Simulation summary

Within DFT (LDA), Na4AuIBrCl (space group No. 10) (uniaxially strained by -1.6% along [001]) is found to have an energy relative to the unstrained structure of 0.483 meV/atom and an applied uniaxial stress (σ > 0 for tension) of -0.394 GPa.
Ag3SO4F (space group No. 215) (uniaxially strained by -1% along [110]) was studied in DFT-PBEsol, where its energy relative to the unstrained structure equals 0.045 meV/atom and its applied uniaxial stress (σ > 0 for tension) equals -0.084 GPa.